DFT results

Within GFN1-xTB (tight binding), SnGe2Si9 (Cm) is found to have an incompressibility of 82 GPa.